Task: estimate the harmonic transition-state theory on r²SCAN+rVV10//rev-vdW-DF2 result for the reaction Rh(C2H4)2(Cp)* → Rh(C2H4)2* + (Cp)* on Rh(111) precovered with 5.1 H per nm² (1.57 nm² cell) (remark: the same calculation in rev-vdW-DF2 missed its lab check on clean surfaces' barriers; the path may rise further; any barrier to entering the layer is left out; only an estimate, as no saddle converged; the slab's lower magnetic state isn't used; may be too fast, as any rise to the separated fragments isn't counted).
Answer: log10 of the reactive sticking coefficient at 300 °C, neglecting site blocking by the layer 0.0